DFT results

r²SCAN run on SnNi in P6/mmm, hexagonal finished: wavelength of the reflectance dip = 440 nm, reflectance R(λ_dip) = 37 %
r²SCAN run on Cu2TmGe2 in I4/mmm, tetragonal finished: wavelength of the reflectance dip = 510 nm, reflectance R(λ_dip) = 44 %